B diffusion along the Σ3(112)[1-10] symmetric tilt GB in bcc W by RPBE (remark: the same calculation in r2SCAN missed its lab check) → energy of the B interstitial relative to the lowest-energy B configuration there 0.00 eV